Q: What does PBEsol on HSE06 geometries give for the complex formed by a Sc-on-Zr substitution and a Ta-on-Zr substitution in monoclinic zirconia (#14) (charge +1, spin 1/2, about C1 symmetry, nucleus: Zr with 7 O at 2.06 to 2.23 Å, 2.2 Å from the atom with the most spin)?
A: The quadrupole coupling eQVzz/h of ⁹¹Zr is -21.5 MHz and the net spin on the atom (in its Voronoi cell) is -0.011 electrons.